We ran r2SCAN+rVV10 on a free-standing (-111) film of 6 cation layers cut from monoclinic (P21/c) HfO2 (bare, doped with 2 La for Hf and 1 O vacancy per 44 Å² cell, dopants in the second cation layer) (remark: this method missed its lab check; includes a move of the O vacancy to the surface) and found that its seg. energy w.r.t. mid-film (negative means favorable) is -0.342 eV per La.